DFT results

Rb2SrSnS4 (I-42m), using the K2SrSnS4 cell parameters
functional: DFT (r2SCAN)
average nearest-neighbor distance ⟨dNN⟩: 2.674 Å
Rb-site bond length averaged over the 14 nearest neighbours: 3.560 Å

AlNb2C2 (Immm), using the ZrNb2C2 cell parameters
functional: DFT (r2SCAN)
average nearest-neighbor distance ⟨dNN⟩: 2.215 Å
Al-site bond length averaged over the 4 nearest neighbours: 2.276 Å

Bi2In2S5O (P1), under biaxial strain of -2.25% in the (010) plane, other dimensions fixed
functional: DFT (r2SCAN)
average nearest-neighbor distance ⟨dNN⟩: 2.363 Å
shortest O–X distance (X in the first shell): 2.103 Å
d_max from O to its first coordination shell: 2.293 Å

La4SnSe3 (I4/mmm), uniaxial [100] strain of +1.6%, laterally clamped
functional: DFT (r2SCAN)
average nearest-neighbor distance ⟨dNN⟩: 3.107 Å
shortest Se–X distance (X in the first shell): 3.079 Å
d_max from Se to its first coordination shell: 3.173 Å

orthorhombic WP2, +4.5% shear, axes [010] and [100]
functional: DFT (r2SCAN)
average nearest-neighbor distance ⟨dNN⟩: 2.256 Å
shortest W–X distance (X in the first shell): 2.452 Å
d_max from W to its first coordination shell: 2.522 Å

In2Al3P5 (I-4m2), using the In2Al3As5 cell parameters
functional: DFT (r2SCAN)
average nearest-neighbor distance ⟨dNN⟩: 2.501 Å
P-site bond length averaged over the 4 nearest neighbours: 2.532 Å

CdAlPSe (R3m), using the ZnAlPSe cell parameters
functional: DFT (r2SCAN)
average nearest-neighbor distance ⟨dNN⟩: 2.353 Å
Cd-site bond length averaged over the 4 nearest neighbours: 2.506 Å

Au2AgIn2Sn (P-4m2), under biaxial strain of -2.25% in the (001) plane, other dimensions fixed
functional: DFT (r2SCAN)
average nearest-neighbor distance ⟨dNN⟩: 2.781 Å
shortest Sn–X distance (X in the first shell): 2.778 Å
d_max from Sn to its first coordination shell: 2.778 Å